Simulation summary

We ran r2SCAN+rVV10//rev-vdW-DF2 on Mo((CH3)3CN)2Cl2* -> Mo((CH3)3CN)Cl2* + (CH3)3CN* on Mo(110) with 11.4×10¹⁴ O cm⁻² preadsorbed (lateral cell area: 1.75 nm²) (remark: the same calculation in rev-vdW-DF2 missed its lab check on clean surfaces' barriers; the layer has a lower arrangement that the search missed; the layer rearranges into a higher form than its reference, and a lower one may exist) and found that its energy of the transition state relative to the gas-phase reactant is -1.59 eV.

We ran optB88-vdW//rev-vdW-DF2 on NbBr5 adsorbed on Si-terminated NbSi2(10-12) precovered with 13.7 Si per nm² (1.53 nm² cell) (remark: the same calculation in rev-vdW-DF2 missed its lab check on clean surfaces; the surface itself rearranges; an adsorbed state may be short-lived; it may split as it lands; the layer has a lower arrangement that the search missed) and found that its change in adsorption energy from the clean surface (positive if weaker) is 0.79 eV.

We ran r²SCAN on interstitial hydrogen in amorphous indium germanium oxide (In:Ge = 5:1) (defect charge -1, H bridging two In at 1.92 and 2.03 Å, H to nearest O 2.57 Å) (remark: a learned potential made the glass; this method's wavenumbers just missed their lab check) and found that its highest harmonic wavenumber of H is 1216 cm-1 and its Bader charge of H is -0.44 e.

When a single Pb adatom on 1L-WSe2 is calculated with rev-vdW-DF2 (remark: the same calculation in r2SCAN+rVV10 missed its lab check on metal adatoms), the adsorption energy from the free atom (negative if bound) is -0.944 eV.